Simulation summary

* the gas-phase protolysis ZrF4 + H2O2 → Zr(OOH)F3 + HF: ωB97X-D3(BJ) Zr-F distance (reacting bond in the first reactant) 1.90 Å, Zr-F Mayer bond order (reacting bond in the first reactant) 0.92, Hirshfeld charge on the Zr in the first reactant 1.06 e, H-O distance (reacting bond in the second reactant) 0.97 Å, H-O Mayer bond order (reacting bond in the second reactant) 0.98
* pre-reactive complex for the protonolysis reaction Zr(OH)F₃ + H₂O → Zr(OH)₂F₂ + HF in the gas phase, S = 0: ωB97X-D3(BJ) Zr-F distance (bond that the reaction breaks) 1.94 Å, Zr-F Mayer bond order (bond that the reaction breaks) 0.82, H-O distance (bond that the reaction breaks) 0.97 Å, H-O Mayer bond order (bond that the reaction breaks) 0.96, Zr-O distance (bond that the reaction forms) 2.41 Å, Zr-O Mayer bond order (bond that the reaction forms) 0.26